1. bare (001) surface of monoclinic WO$_{3}$, etch step *OH + *OH → *O + H2O(g) (H2O forming from OH and a neighbouring OH; once the site has reacted with 2 HF), 1.08 nm² supercell: r²SCAN+rVV10 Bader charge of the reacting W atom at the transition state 3.15 e, Bader charge of the reacting H atom at the transition state 0.65 e